First-principles data

formula  symmetry  system  method  remark  surface energy [J/m²]
MgLa2Al  Fm-3m  (110) surface, 10.8 Å film  PBEsol  -  0.92
SnNi3 (100)  #139  7.5 Å thick film  HSE06  doubtful: it includes the strain energy of another functional's geometry  1.85
ZrPbF6 (110)  #67  6.2 Å thick film  vdW-DF-C09  doubtful: it includes the strain energy of another functional's geometry  0.52
Co5Fe2Ti (100)  #139  7.7 Å thick film  PET-OMat-S (machine-learned potential)  -  2.22
Ca4PdIn  C2/c  (001) surface, 11.2 Å film  MACE-MPA-0 (machine-learned potential)  -  0.56
CuY2Mg3 (10-10)  #194  15.2 Å thick film  r2SCAN  -  0.96
Al7NiTi4 (001)  #71  6.0 Å thick film  EAM (force field)  -  1.19
Ca3Ag2Zn  Cmmm  (100) surface, 7.7 Å film  HSE06  doubtful: it includes the strain energy of another functional's geometry  0.62
Rh2SrSiGe (110)  #129  8.5 Å thick film  HSE06  doubtful: it includes the strain energy of another functional's geometry  1.11
Ga2Au2MgSr (10-10)  #164  7.7 Å thick film  HSE06  doubtful: it includes the strain energy of another functional's geometry  0.91
Sr3Au2Sn  P4/mmm  (101) surface, 14.4 Å film  r2SCAN  -  0.78
Zn8Cu (100)  #139  8.0 Å thick film  HSE12s  doubtful: it includes the strain energy of another functional's geometry  0.78
Mo5NbTa4 (110)  #123  6.8 Å thick film  vdW-DF2  doubtful: it includes the strain energy of another functional's geometry  2.38
Cu2CaSi (10-10)  #194  10.5 Å thick film  PET-OMAD-S (machine-learned potential)  -  1.42
Ni2MoTi3 (110)  #123  4.4 Å thick film  r²SCAN+rVV10  doubtful: it includes the strain energy of another functional's geometry  2.30
L10 IrV (101)  -  13.1 Å thick film  r2SCAN  -  2.37